[LAK on r²SCAN geometries] a-InGaZnO (In:Ga:Zn = 1:3:6), O atom (bonded to 3 Ga at 1.87 to 1.93 Å), quenched sample no. 2, free of defects (remark: such values missed their lab check; a learned potential made the glass): ¹⁷O NMR quadrupolar coupling parameter C_Q = 4.92 MHz
[r²SCAN with semicore states] amorphous Ga-Zn oxide (Ga:Zn = 2:1), O atom (bonded to 2 Ga and 1 Zn at 1.83 to 2.07 Å), defect-free, quenched sample 1 (remark: such values missed their lab check; a learned potential made the glass): ¹⁷O NMR quadrupolar coupling parameter C_Q = 4.29 MHz